compound	space group	case	method	remark	result
gaseous TiOF	-	name: fluorooxotitanium	G0W0@ωB97X-D3(BJ)//ωB97X-D3(BJ)	not checked against measurements	binding energy of occupied level 7, counted from the highest, with levels of like energy grouped 34.4 eV
Mo₃Si	Pm3̄n	In diffusion via vacancies, Mo-substitutional, in a pair with V_Mo, rich limits at Δμ_i = 0 or zero vacancy formation energy, whichever is reached first, without other compounds	RPBE on r2SCAN geometries	the same calculation in r2SCAN missed its lab check; an upper bound; diffusion in real samples may be far faster	diffusion activation energy at the equilibrium vacancy concentration under Mo-rich conditions 3.67 eV; diffusion activation energy at the equilibrium vacancy concentration under Si-rich conditions 3.26 eV
the reaction Ni(acac)2(g) + 13/11 SiH4(g) → Ni(s) + 13/11 SiH3OC(CH3)(CHC(CH3)(O))(g) + 4/11 CH3C(CH2)OH(g) + 13/11 C2H4(g) + 7/11 CO2(g)	-	acac: acetylacetonate	ωB97M(2) with measured sublimation enthalpies	the same calculation in ωB97M-V missed its lab check	heat of reaction at 298 K (ΔH) 0.50 eV
a-Al₂O₃/a-In₃GaZn₂O₈ stack	-	Al atom (bonded to 5 O at 1.79 to 1.94 Å; 2.3 Å from the defect's centre; 5.5 Å into the amorphous Al2O3 from the other interface) at an O vacancy (charge 0; 4.2 Å into the amorphous Al2O3 from the interface) in a stack	r2SCAN ΔSCF on HSE06 geometries	atoms' shifts narrowly missed their lab check; one small model of the interface; the frozen core made Al's shifts 12% off in test molecules	Al 2p core-level shift with respect to the mean binding energy in the interior of a-Al₂O₃ without the defect -0.02 eV
acidic Si–C hydrolysis (cluster: Si(OH)₃-CH₃, model for: low-k SiCOH, etchant: aq. H₃O⁺)	-	1 further explicit water, etchant at 1 mol/L, dissociative path	ωB97M-V/SMD//B3LYP-D4	this method missed its lab check; with so few waters the barrier may be far off	gas-phase electronic contribution to the activation free energy at 25 °C 33.5 kJ/mol; continuum solvation contribution to the Gibbs energy of activation at 25 °C 81.3 kJ/mol; zero-point component ΔE_ZPE of the Gibbs activation energy at 25 °C 1.3 kJ/mol; finite-temperature enthalpy correction to the Gibbs free energy barrier (without ZPVE) at 25 °C -0.2 kJ/mol; contribution of the entropy of activation to ΔG‡ at 25 °C (−TΔS‡) 43.5 kJ/mol
ferroelectric orthorhombic HfO₂	-	Ta on the Hf site next to Sc on the Hf site, charge +1, spin 1/2, about C1 symmetry, nucleus: Hf with 7 O at 2.01 to 2.24 Å, 2.24 Å from the atom with the most spin	hybrid DFT (HSE06)	the electron may be partly the host's own	local spin population from Voronoi analysis -0.012 electrons; p-orbital spin population in the atom's PAW sphere -0.001 electrons; d-orbital spin population in the atom's PAW sphere -0.012 electrons
Mo	Im3̄m	W_Mo + O_i defect complex, 108-atom host supercell	RPBE on rescaled r2SCAN geometries	not checked against measurements	binding energy (most stable structure identified, positive for attraction and negative for repulsion) 0.008 eV
wurtzite GaN	-	S on the N site next to Ca on the Ga site, charge +1, spin 1/2, about Cs symmetry, nucleus: Ga with 4 N at 1.93 to 1.95 Å, 3.34 Å from the atom with the most spin	hybrid DFT (HSE06)	-	⁶⁹Ga quadrupolar coupling constant C_Q -4.09 MHz; EFG asymmetry parameter η 0.46; local spin population from Voronoi analysis -0.002 electrons; s-projected spin magnetization within the atom's PAW sphere -0.001 electrons; p-orbital spin population in the atom's PAW sphere -0.001 electrons
the second transition state in the aqueous cleavage of the Si-O bond of SiF3-OTi(OH)3 (a cluster model of a silicate of Ti) by HF	-	3 further explicit waters, etchant at 1 mol/L, associative path; at this point: 2 H transfers	B3LYP-D4/C-PCM	-	length of the Si–O bond to the leaving group 1.650 angstrom; imag. freq. (abs. value) 336 cm^-1
SiH₂Br₂* dissociation to SiH₂Br* and Br* on C54-phase TiSi₂(131) with mixed Si/Ti termination (indexed with a < b < c)	-	-	harmonic transition-state theory on r2SCAN+rVV10//rev-vdW-DF2	the same calculation in rev-vdW-DF2 missed its lab check on barriers; it probably has a faster way to split	300 °C reverse rate constant per site at unit coverages, log10(k/s⁻¹) 1.9; log10 of the reactive sticking probability at 300 °C 0.0
bixbyite Y₂O₃	-	Zr on the Y site next to Ca on the Y site, charge -1, spin 1/2, on the Y site with 6 O at a mean 2.28 Å and the Y site with 6 O at a mean 2.28 Å, about C1 symmetry, nucleus: O with 1 Zr at 2.15 Å and 3 Y at 2.25 to 2.32 Å, 2.15 Å from the atom with the most spin	r2SCAN on HSE06 geometries	in a test radical the isotropic part was over 25% off the all-electron value	isotropic part of the ¹⁷O hyperfine tensor -13.8 MHz; ¹⁷O anisotropic HFCC A_aniso (A∥ = A_iso + 2A_aniso) -4.78 MHz
amorphous indium-zinc oxide (5:1 In:Zn)	-	O atom (bonded to 2 In and 2 Zn at 1.99 to 2.19 Å), quenched sample no. 3, free of defects	DFT (r2SCAN)	such values missed their lab check; a learned potential made the glass	¹⁷O quadrupolar coupling constant C_Q 1.31 MHz; EFG asymmetry parameter η 0.62
GaSb-I	-	Ti on the Ga site, spin state with total moment 1 μB for defect charge 0 and 2 μB for defect charge -1	r2SCAN + one-dimensional multiphonon theory with HSE06 coupling	other routes probably dominate; such values missed their lab check badly, and real capture can be far faster	electron capture cross-section σ_n at 300 K via direct multiphonon emission, defect charge q = 0 before capture 4.5e-18 cm²
gas-phase addition WOF4 + SiCl(CH3)3 → W(Si(CH3)3(O))ClF4	-	-	ωB97X-D3(BJ)	-	internuclear distance R(Si-Cl) of the ruptured bond in the reaction product 3.77 angstrom; Mayer bond order of the broken Si-Cl bond in the product 0.00; newly formed W–Cl bond distance in the product 2.30 angstrom; product Mayer bond order for the newly created W–Cl bond 1.08; newly formed Si–O bond distance in the product 1.71 angstrom; product Mayer bond order for the newly created Si–O bond 0.82
rhombohedral MoS₂	-	Bi on the Mo site	DD-RSH-CAM	-	distance between Bi and its nearest neighbor S in the 0 charge state 2.62 angstrom; Bi off-site displacement, q = 0 0.04 angstrom; distance between Bi and its nearest neighbor S in the -1 charge state 2.62 angstrom; Bi off-site displacement, q = -1 0.02 angstrom; distance between Bi and its nearest neighbor S in the -2 charge state 2.65 angstrom; Bi off-site displacement, q = -2 0.02 angstrom
Al(CH3)3 adsorbed on Al-terminated γ-TiAl(110) precovered with 8.8 CH3 per nm²	-	A = 1.37 nm²	r2SCAN+rVV10//rev-vdW-DF2	the same calculation in rev-vdW-DF2 missed its lab check on clean surfaces; the surface itself rearranges; an adsorbed state may be short-lived; it may split as it lands; the layer has a lower arrangement that the search missed; the search may have missed a lower arrangement of the layer; may include a further rebuilding of the surface; the layer is metastable; the slab's lower magnetic state isn't used; it binds differently on the clean surface	adsorption energy difference from the bare surface (positive if weaker) 0.67 eV
layered hexagonal (held flat) AlN with Ca on 8.33% of the cation sites and Ti on 8.33% of the cation sites	-	clamped to the wurtzite phase's (0001) plane at -3% biaxial strain, one quasi-random Al40Ca4Ti4N48 cell	r2SCAN+rVV10	not checked against measurements	energy relative to the wz film 613.6 meV per formula unit
reaction Rh(hfac)(CO)2* → Rh(CO)2* + hfac* on Rh(111) precovered with 10.2 Si per nm²	-	1.57 nm² cell, hfac: hexafluoroacetylacetonate	RPBE//rev-vdW-DF2	it binds differently on the clean surface	transition-state destabilization relative to the clean surface, both energies referenced to the gas (positive = less stable) -1.36 eV
Ta	Im-3m	in shear on (123) along [-1-11], other stresses relaxed	DFT (r2SCAN)	-	small-strain shear modulus 57 GPa
β-Si₃N₄(0001) with NH₂ and NH coverages of 6.0 and 6.0 nm⁻²	-	band of the Si-N stretch of NH2 bonded to Hf and Si (the lower in wavenumber of 2 such; one mode per cell) at the reacting site after the step N-H* + HfBr4 → N-HfBr3* + HBr, simulation cell of 1.5 nm²	DFT-PBEsol	not checked against measurements; the product may have lower forms; less sure, as it couples to atoms that were held; rough, from few k-points	IR band intensity per simulation cell (sum over both field directions parallel to the surface) 410 km/mol
amorphous mixed oxide of indium, gallium and zinc in the atomic proportions 3:1:1	-	O atom (neighbours Zn at 1.91 Å (which has 4 O), Zn at 2.04 Å (5 O), In at 2.11 Å (5 O), In at 2.24 Å (6 O)), sample 8, generated by quenching, no defect introduced, smeared by 1 eV, energy axis anchored to the peak position measured for ZnO	r2SCAN with a full core hole	not checked against measurements; a learned potential made the glass	O K-edge XANES peak height (absolute cross section, peak 1 of 3) 1.04 Mb; oxygen K-edge photoabsorption cross section at peak 2 of 3 0.62 Mb; O K-edge absorption cross section at the 3rd of 3 peaks 0.40 Mb
N-incorporated SiO₂ on Si(001)	-	O atom (bonded to 2 Si at 1.62 Å with an angle of 131°; 3.5 Å from the defect's centre; 2.0 Å into the amorphous SiO2 from the interface) at a Si dangling bond (backed by three Si) with added Cl (charge 0; 0.4 Å into the Si from the interface) in a stack	PBEsol ΔSCF on HSE06 geometries	atoms' shifts narrowly missed their lab check; one small model of the interface	O 1s core-level shift with respect to the mean binding energy in the interior of a-SiO₂ without the defect -0.31 eV; initial-state contribution to the O 1s core-level shift relative to the mean line position inside defect-free amorphous SiO₂ -0.03 eV; final-state relaxation component of the oxygen 1s photoemission shift from the average line inside the amorphous SiO₂ before the defect is introduced -0.28 eV
hydroxylated α-cristobalite SiO₂(101) (single silanols, 4.9 OH/nm²)	-	band of the symmetric C-H stretch of CH3 bonded to Si (2 modes per cell) at the reacting site after the step O-H* + SiMe3(OEt) → O-SiMe2(OEt)* + CH4, simulation cell of 1.6 nm²	DFT-PBEsol	not checked against measurements; the product may have lower forms; rough, from few k-points	IR band intensity per simulation cell (sum over both field directions parallel to the surface) 5.7 km/mol
polar o-Hf₀.₅Zr₀.₅O₂ with 12.5% of the cations replaced by Pr and 3.12% of the O sites left vacant as compensation	-	stress-free, Hf₁₄Zr₁₄Pr₄O₆₂ SQS supercell, one configuration	r2SCAN+rVV10	-	mean static dielectric constant at fixed strain 24.6; static dielectric tensor component ε_11 at fixed strain, with 1 along the long axis a 21.4; ε_22(0), electronic plus ionic, at fixed strain 25.0; static dielectric constant parallel to the polarization axis c at constant strain 27.5
Mg(OAc)⁻ formation through loss of neutral OAc in DEA to gaseous Mg(OAc)₂	-	-	CCSD(T)//ωB97X-D3(BJ)	not checked against measurements	thermochemical reaction threshold ΔE(0 K) 4.73 eV
rutile GeO₂	-	Mg interstitial defect, net charge +2 e	PBEsol (partly with r2SCAN force constants) + T-matrix	not checked against measurements; the defect's scattering is probably a little low; a charged defect's resonance can depend on the cell's size	lowest phonon scattering resonance frequency (sharp or broad) from phase-shift analysis 3.7 THz
amorphous gallium-zinc oxide (1:2 Ga:Zn)	-	O atom (bonded to 4 Zn; 2.71 Å from the defect) at interstitial H (charge -1; as H on metal; nearest metals Zn at 1.6 Å, Zn at 1.7 Å, Zn at 2.3 Å, Zn at 2.5 Å and Ga at 2.9 Å)	DFT (r2SCAN)	not checked against measurements; a learned potential made the glass; usually not the lowest form at this charge; without the cell's charged background, about 0.2 eV higher per unit of positive charge; with the core hole its sign may differ	initial-state O 1s binding energy relative to the average for oxygen in the defect-free film 0.12 eV; initial-state O 1s core-level binding energy shift relative to the same atom in the defect-free structure 0.23 eV
zinc-blende CdS	F-43m	Bi on S's site	hybrid DFT (HSE06)	not checked against measurements	zero-phonon transition energy for hole capture by the q = -1 defect 1.52 eV; lattice relaxation energy for hole capture by the -1 charge state 0.40 eV; ⟨ħω⟩ (h⁺ capture, initial q = -1) 23 meV; lower bound to the Huang-Rhys S factor for hole capture at a centre in charge state -1 17.7; crossing-point barrier for nonradiative multiphonon hole capture by the center in charge state -1 0.78 eV; luminescence band maximum for radiative capture of a hole by the defect with charge -1 1.12 eV
clean Ti(0001) surface	-	surface Ti atom (bonded to H and 9 Ti; 0.1 Å below the adsorbate-free surface's top heavy atom) beside reacted HCOOH (split into CHO2 (on Ti) and H (on Ti)), adsorbate coverage of 0.84 per nm²	r2SCAN ΔSCF on r2SCAN+rVV10 geometries	its lab check passed, but had no case like this; other products may be lower	binding energy of the Ti 2p3/2 photoemission line (zero at the Fermi level, calibrated using one measured line) 453.52 eV; binding energy offset of the titanium 2p3/2 photoemission peak from the substrate's own peak -0.20 eV; initial-state term of ΔE_B(Ti 2p3/2) relative to the substrate line -0.11 eV; relaxation contribution to the Ti 2p3/2 chemical shift with respect to the substrate peak -0.09 eV
CH₃N(CH₃)CH₂C(CH₃)O* → CH₃N(CH₃)CH₂C(CH₂)O* + H* on the Ni/Si-terminated NiSi(010) surface (lattice parameters b < a < c)	-	-	optB88-vdW//rev-vdW-DF2	the same calculation in rev-vdW-DF2 missed its lab check	activation energy from the adsorbed reactant 1.35 eV; TS energy vs. gas-phase reactant -1.62 eV
a-SiO₂ with OH:Si = 1:6 (Si₃₆O₇₅H₆ cell)	-	one NO molecule, at one cell's bottleneck, in a ring of 7 Si and 7 O atoms, centred 2.02 Å from the nearest atom of the undisturbed glass, closest contact O to H 2.38 Å, at the transition state	r2SCAN+rVV10	the glass is a bond-switching model; the search can miss sites where the gas takes an electron or reacts; the top is approximate, as no saddle converged	highest harmonic eigenfrequency of the guest with the glass immobilised 1980 cm^-1; 2nd highest harmonic normal-mode frequency of the gas species with the glass network fixed 290 cm^-1; 3rd highest guest harmonic frequency in the frozen-host approximation 190 cm^-1; 4th highest harmonic frequency of the guest (host atoms fixed) 180 cm^-1; 5th highest harmonic frequency of the guest (host atoms fixed) 130 cm^-1
rhombohedral LaAlO₃	-	Er on the Al site	DD-RSH-CAM	this charge state isn't settled	distance between Er and its nearest neighbor O in the +2 charge state 2.02 angstrom; Er off-site displacement, q = +2 0.15 angstrom